Calculated properties

* Hf6InSb (No. 200), substitutional Pb impurity at the Sb site (Pb_Sb), 1 out of 4: DFT-HSE06 (remark: doubtful: it includes the strain energy of another functional's geometry) substitutional energy 0.96 eV
* TaMoAs2 (No. 164), substitutional Ti impurity at the Mo site (Ti_Mo), 1 out of 9: PET-OMat-S (machine-learned potential) substitutional energy -1.74 eV
* NbSe2 (P63/mmc), Lu substituting for Nb (site 2 of 2), 1 in 12: HSE06+D3(BJ) (remark: doubtful: it includes the strain energy of another functional's geometry) substitutional energy -0.40 eV
* CuAu-ordered CuInS2, substitutional Re impurity at the In site (Re_In), 1 out of 8: DFT-PBEsol substitutional energy 2.77 eV
* TiRuFeGe (No. 216), substitutional Si impurity at the Ge site (Si_Ge), 1 out of 8: r2SCAN+rVV10+SOC substitutional energy -0.83 eV
* HfAsP (No. 129), substitutional vanadium impurity at the Hf site, 1 out of 8: r2SCAN+SOC (remark: doubtful: it includes the strain energy of another functional's geometry) substitutional energy 1.87 eV
* CoAlSi (No. 216), substitutional Ir impurity at the Co site (Ir_Co), 1 out of 8: DFT-PBEsol substitutional energy -0.42 eV
* CaAuAs (P31m), S substituting for As (next to 3 Au and 6 Ca), 1 in 9: DFT-HSE06 (remark: doubtful: it includes the strain energy of another functional's geometry) substitutional energy -0.14 eV
* Mg3Pt3Zn2 (No. 193), substitutional Ga impurity at the Zn site (Ga_Zn), 1 out of 8: PET-OMAD-S (machine-learned potential) substitutional energy -0.26 eV
* Zn2SiO4-V (Imma), Co substituting for Si, 1 in 4: r2SCAN+rVV10 (remark: doubtful: it includes the strain energy of another functional's geometry) substitutional energy 6.28 eV
* TiTaCo3Cu (No. 160), substitutional Sc impurity at the Ti site (Sc_Ti), 1 out of 4: DFT-PBEsol substitutional energy 0.07 eV
* HfTi5N4 (No. 2), substitutional S impurity at the N site (S_N) (next to 1 Hf and 5 Ti), 1 out of 12: GAM (remark: doubtful: it includes the strain energy of another functional's geometry) substitutional energy 2.03 eV
* InGa3PAs3 (P1), Si substituting for As (next to 2 Ga and 2 In), 1 in 12: SevenNet-l3i5 (machine-learned potential) substitutional energy 1.15 eV
* RuNi4Al5 (P4/mmm), Pb substituting for Al (site 3 of 3), 1 in 20: r2SCAN+SOC (remark: doubtful: it includes the strain energy of another functional's geometry) substitutional energy 3.09 eV
* Ge2N2O (Cmc21), Br substituting for N, 1 in 16: DFT (LDA) (remark: doubtful: it includes the strain energy of another functional's geometry) substitutional energy 3.90 eV
* chalcopyrite MgSiAs2 (No. 122), substitutional Pt impurity at the Si site (Pt_Si), 1 out of 16: WC (remark: doubtful: it includes the strain energy of another functional's geometry) substitutional energy 2.07 eV
* Hf4SeS (No. 187), substitutional N impurity at the S site (N_S), 1 out of 4: MS-PBEl (remark: doubtful: it includes the strain energy of another functional's geometry) substitutional energy 1.03 eV
* WAl5 (No. 15), substitutional Hf impurity at the W site (Hf_W), 1 out of 6: SevenNet-0 (machine-learned potential) substitutional energy -0.27 eV
* Co8Ge5Si3 (No. 146), substitutional Zn impurity at the Co site (Zn_Co) (site 4 of 4), 1 out of 16: r2SCAN+rVV10 substitutional energy 1.67 eV
* K2TaNbO6 (Cm), Hf substituting for Ta, 1 in 4: DFT-PBEsol substitutional energy 0.81 eV
* RuPt (No. 12), substitutional Pd impurity at the Pt site (Pd_Pt), 1 out of 18: DFT-HSE06 substitutional energy 0.09 eV
* Si4CGe3 (P3m1), Sn substituting for C, 1 in 4: DFT-PBEsol substitutional energy -2.70 eV
* FePd2Ni7 (No. 10), substitutional In impurity at the Pd site (In_Pd), 1 out of 6: DFT-HSE06 (remark: doubtful: it includes the strain energy of another functional's geometry) substitutional energy -0.21 eV
* K2TeSe3 (No. 14), substitutional Sb impurity at the Se site (Sb_Se) (site 3 of 3), 1 out of 12: r2SCAN+D3(BJ) (remark: doubtful: it includes the strain energy of another functional's geometry) substitutional energy 0.87 eV
* Nb6Zn7 (No. 166), substitutional Ta impurity at the Nb site (Ta_Nb) (15-fold site), 1 out of 24: DFT-r2SCAN substitutional energy 0.02 eV
* MgBeSe2 (No. 8), substitutional Po impurity at the Se site (Po_Se) (next to 1 Be), 1 out of 24: DFT-r2SCAN substitutional energy 2.02 eV
* Y3CuAl3Si2 (No. 157), substitutional Sn impurity at the Al site (Sn_Al), 1 out of 9: DFT (LDA) (remark: doubtful: it includes the strain energy of another functional's geometry) substitutional energy 0.36 eV
* AgNiTe2 (No. 166), substitutional Mg impurity at the Ag site (Mg_Ag), 1 out of 7: DFT-r2SCAN substitutional energy -1.05 eV
* InGaSe3 (No. 11), substitutional Mg impurity at the In site (Mg_In), 1 out of 8: rVV10 substitutional energy -0.81 eV
* hexagonal GaTe (P63/mmc), Sn substituting for Te, 1 in 16: HSE06+D3(BJ) substitutional energy 2.14 eV
* AlB2-type TaB2 (P6/mmm), P substituting for B, 1 in 16: MS2 (remark: doubtful: it includes the strain energy of another functional's geometry) substitutional energy 3.98 eV
* Cd5ZnSe5Te (Pmm2), Ga substituting for Cd (site 5 of 5), 1 in 10: SevenNet-l3i5+D3(BJ) (machine-learned potential) substitutional energy -0.02 eV